With HSEsol, we obtain for orthorhombic Ti2BiSb3 (space group Fmm2) (+1% biaxial (001) strain at constant perpendicular cell length) a DOS near E_F (about ±0.2 eV) of 0.197 states/eV per atom. With WC, we obtain for HfRh (space group P4/mmm) (on the lattice of TaRh) a DOS near E_F (about ±0.2 eV) of 0.849 states/eV per atom and a Fermi-surface average of v_F of 6.059 10⁵ m/s. Calculations on Ta5Nb (space group P-3m1) (-1.5% uniaxial strain along [0001]) with GGA-PBEsol yield a DOS near E_F (about ±0.2 eV) of 1.268 states/eV per atom, an energy difference ΔE with respect to the unstrained lattice of 2.487 meV/atom and an axial stress under uniaxial loading (tensile positive) of -3.058 GPa. With r²SCAN, we obtain for rhombohedral V5W2 (space group R-3m) (at the lattice parameters of Ta5W2) a DOS near E_F (about ±0.2 eV) of 1.431 states/eV per atom. Calculations on rhombohedral Ti2VNi3 (space group R-3m) (+2% [1-100] uniaxial strain) with GGA-PBEsol yield a DOS near E_F (about ±0.2 eV) of 1.368 states/eV per atom, an energy difference ΔE with respect to the unstrained lattice of 3.883 meV/atom and an axial stress under uniaxial loading (tensile positive) of 4.727 GPa. Calculations on rhombohedral PdCu2In2 (space group R-3m) with r²SCAN yield a DOS near E_F (about ±0.2 eV) of 0.251 states/eV per atom. With GGA-PBEsol, we obtain for Heusler MnCo2Si (space group Fm-3m) (+2% biaxial strain in the (111) plane, other dimensions held) a DOS near E_F (about ±0.2 eV) of 0.313 states/eV per atom, a Fermi-surface average of v_F of 5.051 10⁵ m/s, a spin polarisation near the Fermi level of 99.10 %, a maximum local spin moment of 2.979 μB, an energy difference ΔE with respect to the unstrained lattice of 14.90 meV/atom and an avg. in-plane stress (+ = tension) of 10.63 GPa. Experiment gives unstrained MnCo2Si (Heusler, Fm-3m) an ordered moment of 3.57 μB (for Mn). Calculations on rhombohedral V3Cr3Ge2 (space group R32) with r²SCAN-L yield a DOS near E_F (about ±0.2 eV) of 0.505 states/eV per atom. With LDA, we obtain for ZrIr2Co (space group P4/mmm) (-3.6% biaxial strain in the (100) plane) (remark: doubtful: the average over energy may be far from the value at the Fermi level itself, and can even change the other way) a DOS near E_F (about ±0.2 eV) of 0.903 states/eV per atom. Calculations on monoclinic Sn2Si4GeC (space group Pm) (pressurized to 6 GPa) with GGA-PBEsol yield a DOS near E_F (about ±0.2 eV) of 0.140 states/eV per atom. Calculations on hexagonal MgSiB4 (space group P6/mmm) (at the lattice parameters of MgAlB4) with r²SCAN+D3(BJ) yield a DOS near E_F (about ±0.2 eV) of 0.139 states/eV per atom. With v2-sregTM, we obtain for Mn2AgSnTe4 (space group I-42m) a DOS near E_F (about ±0.2 eV) of 0.502 states/eV per atom and a maximum local spin moment of 4.149 μB. Calculations on Sc4Ag2MgAl (space group R-3m) with HSE yield a DOS near E_F (about ±0.2 eV) of 0.468 states/eV per atom. Calculations on hexagonal ZrCu2Sn (space group P6_3/mmc) ((0001)-plane biaxial strain: -3.6%) with SCAN yield a DOS near E_F (about ±0.2 eV) of 0.131 states/eV per atom. With TM, we obtain for trigonal Fe2Co (space group P-3m1) a DOS near E_F (about ±0.2 eV) of 0.515 states/eV per atom, a Fermi-surface average of v_F of 4.878 10⁵ m/s, a spin polarisation near the Fermi level of -38.34 % and a maximum local spin moment of 2.532 μB. Calculations on tetragonal SrMg2Ag2 (space group I4/mmm) (at the lattice parameters of SrMg2Zn2) with MS-PBEl yield a DOS near E_F (about ±0.2 eV) of 0.497 states/eV per atom. With GGA-PBEsol, we obtain for cubic MnRuRhGe (space group F-43m) ((001)-plane biaxial strain: -2%) a DOS near E_F (about ±0.2 eV) of 0.577 states/eV per atom, a Fermi-surface average of v_F of 2.338 10⁵ m/s, a spin polarisation near the Fermi level of 93.61 %, a maximum local spin moment of 3.294 μB, a MAE (positive for easy axis) of 0.031 meV/atom and a volumetric magnetocrystalline anisotropy K_mc (positive for easy axis, negative for easy plane) of 0.378 MJ/m³. With GGA-PBEsol, we obtain for trigonal SnHg2STe2 (space group P-3m1) a DOS near E_F (about ±0.2 eV) of 0.285 states/eV per atom. With r²SCAN, we obtain for tetragonal FeRu4In5 (space group P4/mmm) (at the lattice parameters of FeCo4In5) a DOS near E_F (about ±0.2 eV) of 0.799 states/eV per atom, a spin polarisation near the Fermi level of -16.65 % and a maximum local spin moment of 2.392 μB. With AM05, we obtain for cubic V6CoPd (space group Pm-3) a DOS near E_F (about ±0.2 eV) of 1.307 states/eV per atom. With LDA, we obtain for delta′-Ti2N a DOS near E_F (about ±0.2 eV) of 0.437 states/eV per atom. With vdW-DF3-opt2, we obtain for rhombohedral Sc4RhPt2Ga (space group R-3m) a DOS near E_F (about ±0.2 eV) of 0.608 states/eV per atom. With HSE, we obtain for MgCdZn2Te4 (space group I-4m2) a DOS near E_F (about ±0.2 eV) of 0.322 states/eV per atom. Calculations on trigonal TiSnPtSe6 (space group P3m1) (-1% [1-100] uniaxial strain) with LDA yield a DOS near E_F (about ±0.2 eV) of 0.215 states/eV per atom, an energy difference ΔE with respect to the unstrained lattice of 0.701 meV/atom and an axial stress under uniaxial loading (tensile positive) of -1.051 GPa. With rev-vdW-DF2, we obtain for trigonal Sn2PtTe6 (space group P-3m1) a DOS near E_F (about ±0.2 eV) of 0.535 states/eV per atom. With r²SCAN, we obtain for monoclinic ZrTi2VC4 (space group C2/m) ((001)-plane biaxial strain: -2.4%) (remark: doubtful: the average over energy may be far from the value at the Fermi level itself, and can even change the other way) a DOS near E_F (about ±0.2 eV) of 0.262 states/eV per atom. Calculations on trigonal MoZr2Se3Te3 (space group P3m1) with SG4 yield a DOS near E_F (about ±0.2 eV) of 0.315 states/eV per atom. With r²SCAN+D3(BJ), we obtain for monoclinic PdNb2S6 (space group C2/m) ((010)-plane biaxial strain: +1.2%) a DOS near E_F (about ±0.2 eV) of 0.147 states/eV per atom, an energy difference ΔE with respect to the unstrained lattice of 2.085 meV/atom and an avg. in-plane stress (+ = tension) of 1.410 GPa. Calculations on trigonal Co2Cu3In5 (space group P3m1) (pressurized to 16 GPa) with r²SCAN yield a DOS near E_F (about ±0.2 eV) of 0.447 states/eV per atom, a spin polarisation near the Fermi level of -20.49 % and a maximum local spin moment of 1.307 μB. With BLYP, we obtain for monoclinic Pt2IrNiSi4 (space group Pm) a DOS near E_F (about ±0.2 eV) of 0.277 states/eV per atom. With v2-sregTM, we obtain for zinc-blende CoN ((110)-plane biaxial strain: -2%) a DOS near E_F (about ±0.2 eV) of 0.725 states/eV per atom and a Fermi-surface average of v_F of 4.829 10⁵ m/s. Calculations on rhombohedral SbNiF6 (space group R-3) (pressurized to 6 GPa) with SCAN yield a DOS near E_F (about ±0.2 eV) of 0.227 states/eV per atom, a spin polarisation near the Fermi level of -85.55 % and a maximum local spin moment of 1.704 μB.